At the DFT-PBEsol level, a 2D sheet of SnSSe shows a computed energy gap of 0.90 eV.